Simulation summary

| crystal | system | functional | remark | result |
|---|---|---|---|---|
| α-quartz SiO2(0001) with 9.7 geminal silanols per nm² | etch step (*O)SiF3 + H2O(g) → *OH + SiF3(OH)(g) (H2O breaking the last Si-O back bond; once the site has reacted with 1 HF), 1.44 nm² cell | r2SCAN+rVV10 | - | zero-point energy contribution to the activation energy from the adsorbed state -0.11 eV; change in zero-point energy from the separated reactants to the transition state 0.01 eV; ZPE correction to E_ads before reaction 0.11 eV; zero-point energy correction to the reaction energy, from separated reactants to separated products 0.05 eV |
| bare silicon (001) wafer surface, 2×1 reconstructed | reaction BH3(g) → BH2* + H* (dissociative adsorption) at neighbouring atoms of two dimers in one row (bare Si and bare Si), surface supercell of 2.36 nm² | r2SCAN+rVV10 | the saddle covers only a later part of the step | ZPE contribution to the surface reaction barrier E_a, referenced to the adsorbed reactant -0.07 eV; ZPE contribution to the saddle-point energy relative to the separated reactants 0.03 eV |